Computed values

Calculations on the (0 0 1) surface plane of TaV4C5 (I4/m) with r2SCAN yield a work function φ of 4.1 eV.
Calculations on Li5Mn3As4 (P-43m) with r2SCAN yield a shear modulus of 30 GPa and a modulus of elasticity of 75 GPa.